Computed values

Crystal & Symmetry & Theory & Remark & Result \\
\hline
SrAg2GeSeS3 & #1 & r²SCAN + SOC & The undoped crystal's own electrons and holes change the coefficient by 10 μV/K or more up to 10¹⁸ per cm³ at 900 K, and the second set's often at heavier doping and lower temperature too. Those values hang on the gap, and on giving electrons and holes the same relaxation time. r2SCAN usually makes a gap too narrow. HSE06 gives these bands a gap of 1.25 eV & undoped Seebeck coefficient (600 K) -148 μV/K; undoped Seebeck coefficient (900 K) -86 μV/K \\
Ca2ZnBi2 & #36 & r²SCAN + SOC & The undoped crystal's own electrons and holes change the coefficient by 10 μV/K or more up to 10¹⁹ per cm³ at 300 K, up to 10²⁰ at 600 K and up to 10²⁰ at 900 K, and the second set's often at heavier doping and lower temperature too. Those values, of which some even have their sign reversed, hang on the overlap, and on giving electrons and holes the same relaxation time. r2SCAN can close a real gap. HSE06 gives these bands no gap & undoped Seebeck coefficient (c, 300 K) 24 μV/K; undoped Seebeck coefficient (c, 600 K) 38 μV/K; undoped Seebeck coefficient (c, 900 K) 47 μV/K \\